Calculated properties

Calculations on H-terminated Ge(111) (one H per top Ge atom) with 4.8 HCl per nm² adsorbed (1.25 nm² surface cell) with r2SCAN+rVV10 (remark: a rebuilt layer, which a real surface needn't reach; from a provisional projection) yield an ICOHP_avg before modification (unbroken backbonds to Ge neighbors, lifted surface Ge coordinated to 1 added Cl) of -5.29 eV and an ICOHP_avg of the unbroken back bonds to Ge following modification (raised surface Ge bearing 1 added Cl) of -5.25 eV.